Calculated properties

| compound | space group | theory | result |
|---|---|---|---|
| MgGa₂Se₄ | R3̄m | r2SCAN+rVV10 | mean phonon frequency (Mg) 243 cm-1; mean phonon frequency (Ga) 173 cm-1; mean phonon frequency (Se) 147 cm-1 |
| CaGeF₆ | R3̄ | r²SCAN | mean phonon frequency (Ca) 229 cm-1; mean phonon frequency (Ge) 315 cm-1; mean phonon frequency (F) 320 cm-1 |
| Mn₂(HPO₃)F₂ | Pnma | r2SCAN+U | mean phonon frequency (Mn) 193 cm-1; mean phonon frequency (H) 1462 cm-1; mean phonon frequency (P) 583 cm-1; mean phonon frequency (O) 485 cm-1; mean phonon frequency (F) 261 cm-1 |
| Sr₃CuFe₂O₈ | Pmm2 | r2SCAN+U | mean phonon frequency 282 cm-1; Debye temperature of the mean phonon frequency 542 K; widest phonon gap 0 cm-1; zero point energy 52.5 meV/atom; isochoric specific heat at 298 K 0.518 J/(g K) |
| half-Heusler NbCoSn | - | r²SCAN | mean phonon frequency (Nb) 189 cm-1; mean phonon frequency (Co) 235 cm-1; mean phonon frequency (Sn) 162 cm-1 |
| perovskite-type CuTa₂O₆ | Pmmm | r²SCAN | mean phonon frequency (Cu) 209 cm-1; mean phonon frequency (Ta) 170 cm-1; mean phonon frequency (O) 450 cm-1 |
| MnPtSnO₆ | P4₂nm | r2SCAN+U | mean phonon frequency (Mn) 328 cm-1; mean phonon frequency (Pt) 204 cm-1; mean phonon frequency (Sn) 214 cm-1; mean phonon frequency (O) 489 cm-1 |
| Be₃P₂ | P4₂/nmc | r²SCAN | mean phonon frequency (Be) 432 cm-1; mean phonon frequency (P) 291 cm-1 |
| Sc₂TiO₅ | Cmc2₁ | r²SCAN | mean phonon frequency (Sc) 299 cm-1; mean phonon frequency (Ti) 311 cm-1; mean phonon frequency (O) 436 cm-1 |
| LaSe₂ | P2₁/c | r2SCAN+rVV10 | mean phonon frequency (La) 108 cm-1; mean phonon frequency (Se) 134 cm-1 |
| BaPt | P6₃/mmc | r²SCAN | mean phonon frequency (Ba) 82 cm-1; mean phonon frequency (Pt) 75 cm-1 |
| AgCdInSe₃ | Cm | r2SCAN+rVV10 | mean phonon frequency (Ag) 74 cm-1; mean phonon frequency (Cd) 97 cm-1; mean phonon frequency (In) 121 cm-1; mean phonon frequency (Se) 147 cm-1 |
| CaLa₄Si₃O₁₃ | P6₃ | r²SCAN | mean phonon frequency (Ca) 212 cm-1; mean phonon frequency (La) 136 cm-1; mean phonon frequency (Si) 593 cm-1; mean phonon frequency (O) 443 cm-1 |
| CsLi2Cl3 | Pbcn | r2SCAN+rVV10 | mean phonon frequency (Cs) 50 cm-1; mean phonon frequency (Li) 349 cm-1; mean phonon frequency (Cl) 134 cm-1 |
| α-GaAsO₄ | - | r²SCAN | mean phonon frequency (Ga) 246 cm-1; mean phonon frequency (As) 334 cm-1; mean phonon frequency (O) 485 cm-1 |
| Tl₄HgBr₆ | P4/mnc | r2SCAN+rVV10 | mean phonon frequency (Tl) 42 cm-1; mean phonon frequency (Hg) 61 cm-1; mean phonon frequency (Br) 86 cm-1 |
| beta-LaSc₃(BO₃)₄ | R32 | r²SCAN | mean phonon frequency (La) 118 cm-1; mean phonon frequency (Sc) 285 cm-1; mean phonon frequency (B) 894 cm-1; mean phonon frequency (O) 488 cm-1 |
| CaLaO2(O2) | Cm | r²SCAN | mean phonon frequency 286 cm-1; Debye temperature of the mean phonon frequency 549 K; widest phonon gap 552 cm-1; zero point energy 53.2 meV/atom; isochoric specific heat at 298 K 0.517 J/(g K) |
| Cu2GeTe3 | Imm2 | r2SCAN+rVV10 | mean phonon frequency (Cu) 135 cm-1; mean phonon frequency (Ge) 166 cm-1; mean phonon frequency (Te) 116 cm-1 |
| Zr₂Co₂In | P4/mbm | r²SCAN | mean phonon frequency (Zr) 152 cm-1; mean phonon frequency (Co) 178 cm-1; mean phonon frequency (In) 120 cm-1 |
| Li₂CdSiO₄ | Pnma | r²SCAN | mean phonon frequency (Li) 436 cm-1; mean phonon frequency (Cd) 123 cm-1; mean phonon frequency (Si) 578 cm-1; mean phonon frequency (O) 479 cm-1 |
| Ba₃TaAs₃O | Pnma | r2SCAN+rVV10 | mean phonon frequency (Ba) 88 cm-1; mean phonon frequency (Ta) 156 cm-1; mean phonon frequency (As) 141 cm-1; mean phonon frequency (O) 414 cm-1 |
| CrVAsO₆ | P4₂nm | r2SCAN+U | mean phonon frequency (Cr) 327 cm-1; mean phonon frequency (V) 320 cm-1; mean phonon frequency (As) 297 cm-1; mean phonon frequency (O) 505 cm-1 |
| Y₂GeO₅ | Pnma | r²SCAN | mean phonon frequency (Y) 191 cm-1; mean phonon frequency (Ge) 291 cm-1; mean phonon frequency (O) 444 cm-1 |
| tetragonal LaOCl | P4/nmm | r²SCAN | mean phonon frequency (La) 136 cm-1; mean phonon frequency (O) 375 cm-1; mean phonon frequency (Cl) 154 cm-1 |
| V₉S₈ | P1 | r²SCAN | mean phonon frequency (V) 227 cm-1; mean phonon frequency (S) 274 cm-1 |
| Ca(BF₄)₃ | P6₃/m | r²SCAN | mean phonon frequency (Ca) 174 cm-1; mean phonon frequency (B) 761 cm-1; mean phonon frequency (F) 330 cm-1 |
| Cu₃NiF₆ | P1̄ | r2SCAN+U | mean phonon frequency (Cu) 155 cm-1; mean phonon frequency (Ni) 225 cm-1; mean phonon frequency (F) 282 cm-1 |
| AlAsO₄ | I4̄ | r²SCAN | mean phonon frequency (Al) 479 cm-1; mean phonon frequency (As) 340 cm-1; mean phonon frequency (O) 495 cm-1 |
| HfGeS₄ | Cmc2₁ | r2SCAN+rVV10 | mean phonon frequency (Hf) 134 cm-1; mean phonon frequency (Ge) 181 cm-1; mean phonon frequency (S) 260 cm-1 |
| Ni₄Pt | I4/m | r²SCAN | mean phonon frequency (Ni) 199 cm-1; mean phonon frequency (Pt) 128 cm-1 |
| FeTa₃S₆ | P6₃22 | r²SCAN | mean phonon frequency (Fe) 154 cm-1; mean phonon frequency (Ta) 147 cm-1; mean phonon frequency (S) 311 cm-1 |